Formula, Space group, System, Functional, Remark, Result
rock-salt MgS, Fm-3m, +2% uniaxial strain along [001], r2SCAN meta-GGA, -, E_strained − E_unstrained 2.668 meV atom⁻¹; tension-positive uniaxial stress 2.362 GPa
zinc-blende CdTe, F-43m, +1.6% uniaxial strain along [110], PBE+D4, -, E_strained − E_unstrained 0.858 meV atom⁻¹; tension-positive uniaxial stress 0.555 GPa
zinc-blende ZnO, -, -0.75% (001) biaxial strain, DFT (PBEsol), -, E_strained − E_unstrained 0.452 meV atom⁻¹; avg. in-plane stress (+ = tension) -0.753 GPa
T2-MgAl2C2, P-3m1, "-3% [11-20] uniaxial strain, lateral dimensions fixed", DFT (PBEsol), -, E_strained − E_unstrained 11.53 meV atom⁻¹; tension-positive uniaxial stress -11.06 GPa
orthorhombic iron diselenide, -, -1.2% (100) biaxial strain, PET-MAD-S 1.6 (machine-learned potential), -, E_strained − E_unstrained 3.456 meV atom⁻¹; avg. in-plane stress (+ = tension) -2.937 GPa
sphalerite zinc monoselenide, -, [111] axis strained uniaxially by +2%, Stillinger-Weber (force field), -, E_strained − E_unstrained 2.287 meV atom⁻¹; tension-positive uniaxial stress 1.659 GPa
zinc-blende AlP, F-43m, +2.4% shear strain between [110] and [001], r2SCAN meta-GGA, -, E_strained − E_unstrained 2.486 meV atom⁻¹; τ_shear 1.621 GPa
B2NP, P3m1, +0.75% biaxial strain in the (0001) plane, DFT (PBEsol), -, E_strained − E_unstrained 1.557 meV atom⁻¹; avg. in-plane stress (+ = tension) 4.006 GPa
cubic diamond (carbon), -, +2% (001) biaxial strain, DFT (PBEsol), -, E_strained − E_unstrained 15.56 meV atom⁻¹; avg. in-plane stress (+ = tension) 21.79 GPa
lithium niobite (LiNbO2), -, -1.5% (0001) biaxial strain, DFT-LDA, -, E_strained − E_unstrained 7.886 meV atom⁻¹; avg. in-plane stress (+ = tension) -9.157 GPa
2H-carborundum, -, "+1.6% equibiaxial strain in (0001), other strain components zero", PET-OMat-S (machine-learned potential), -, E_strained − E_unstrained 9.523 meV atom⁻¹; avg. in-plane stress (+ = tension) 8.773 GPa
zinc-blende gallium monoarsenide, -, [110] axis strained uniaxially by -2.4%, DFT-LDA, -, E_strained − E_unstrained 4.993 meV atom⁻¹; tension-positive uniaxial stress -3.045 GPa
B2PSb, R3m, [0001] axis strained uniaxially by +1.5%, MACE-MPA-0 (machine-learned potential), -, E_strained − E_unstrained 1.966 meV atom⁻¹; tension-positive uniaxial stress 2.794 GPa
ceria (ceric oxide), Fm-3m, +0.75% (001) biaxial strain, PET-OMat-S+D3(BJ) (machine-learned potential), -, E_strained − E_unstrained 1.746 meV atom⁻¹; avg. in-plane stress (+ = tension) 2.798 GPa
α-dilithium oxide, -, +2.25% [001]/[110] shear strain, rigid-ion Morse (force field), -, E_strained − E_unstrained 0.876 meV atom⁻¹; τ_shear 1.515 GPa
ZnTe, F-43m, -1.5% biaxial strain in the (001) plane, Stillinger-Weber (force field), -, E_strained − E_unstrained 2.776 meV atom⁻¹; avg. in-plane stress (+ = tension) -1.061 GPa
wurtzite aluminium nitride, -, +1.5% (0001) biaxial strain, MEAM (force field), -, E_strained − E_unstrained 4.934 meV atom⁻¹; avg. in-plane stress (+ = tension) 4.763 GPa
fluorite-type strontium dichloride, -, [111] axis strained uniaxially by -4.5%, PBE+D3, -, E_strained − E_unstrained 5.411 meV atom⁻¹; tension-positive uniaxial stress -1.313 GPa
rutile germanium(IV) oxide, -, -2.4% (001) biaxial strain, PBE+D3(BJ), -, E_strained − E_unstrained 13.30 meV atom⁻¹; avg. in-plane stress (+ = tension) -9.368 GPa
ScInGaN3, P3m1, "+2.25% biaxial strain in the (0001) plane, other dimensions held", DFT (PBEsol), -, E_strained − E_unstrained 16.21 meV atom⁻¹
Li3Sb, Fm-3m, -1.6% uniaxial strain along [110], MACE-MPA-0 (machine-learned potential), -, E_strained − E_unstrained 0.935 meV atom⁻¹; tension-positive uniaxial stress -1.061 GPa
hexagonal close-packed elemental lithium, -, "+3% [0001] uniaxial strain, lateral dimensions fixed", DFT (PBE), "doubtful: the k-mesh, or the interpolation on it, may be too coarse", E_strained − E_unstrained 2.144 meV atom⁻¹; tension-positive uniaxial stress 1.207 GPa
B2AsSb, P-4m2, "-2.25% biaxial strain in the (001) plane, other dimensions held", PET-OMAD-S+D3(BJ) (machine-learned potential), -, E_strained − E_unstrained 14.27 meV atom⁻¹; avg. in-plane stress (+ = tension) -7.002 GPa
WC-type zirconium monotelluride, -, "+2.4% [0001] uniaxial strain, lateral dimensions fixed", r2SCAN meta-GGA, -, E_strained − E_unstrained 8.275 meV atom⁻¹; tension-positive uniaxial stress 4.454 GPa
rutile tin(IV) oxide, -, "-3% equibiaxial strain in (001), other strain components zero", CHGNet 0.3.0 (machine-learned potential), -, E_strained − E_unstrained 28.94 meV atom⁻¹; avg. in-plane stress (+ = tension) -13.03 GPa
calcium dicarbide-I, -, [110] axis strained uniaxially by +3%, r2SCAN meta-GGA, -, E_strained − E_unstrained 4.145 meV atom⁻¹; tension-positive uniaxial stress 2.733 GPa
hexagonal rhenium diboride, -, "+1% [0001] uniaxial strain, lateral dimensions fixed", PET-OMAD-S (machine-learned potential), -, E_strained − E_unstrained 2.501 meV atom⁻¹; tension-positive uniaxial stress 8.735 GPa
NaNCO, R3m, +2.4% (0001) biaxial strain, DFT-LDA, -, E_strained − E_unstrained 2.102 meV atom⁻¹; avg. in-plane stress (+ = tension) 1.052 GPa
InAlO3, R3m, "-1.5% biaxial strain in the (0001) plane, other dimensions held", PET-OMAD-S+D3(BJ) (machine-learned potential), -, E_strained − E_unstrained 7.289 meV atom⁻¹; avg. in-plane stress (+ = tension) -7.504 GPa
ZnAl2O4 spinel, Fd-3m, +1.6% uniaxial strain along [001], PET-OMat-S (machine-learned potential), -, E_strained − E_unstrained 1.440 meV atom⁻¹; tension-positive uniaxial stress 2.939 GPa
Ge2Si, I41/amd, +3% biaxial strain in the (001) plane, GFN1-xTB (tight binding), -, E_strained − E_unstrained 13.56 meV atom⁻¹; avg. in-plane stress (+ = tension) 2.960 GPa
ScGaN2, R-3m, +1% biaxial strain in the (0001) plane, PET-OMAD-S (machine-learned potential), -, E_strained − E_unstrained 3.178 meV atom⁻¹; avg. in-plane stress (+ = tension) 4.840 GPa